{"formula": "Hf4PdC3", "sg": "R-3m", "xc": "r2SCAN", "elastic constant (C11) [GPa]": 386, "elastic constant (C12) [GPa]": 95.1, "elastic constant (C13) [GPa]": 129, "elastic constant (C33) [GPa]": 328, "elastic constant (C44) [GPa]": 84.0, "elastic constant (C14) [GPa]": -31.3}
{"formula": "orthorhombic Ta4NbB6", "sg": "Cmmm", "xc": "r2SCAN", "elastic constant (C44) [GPa]": 258, "elastic constant (C55) [GPa]": 270, "elastic constant (C66) [GPa]": 214}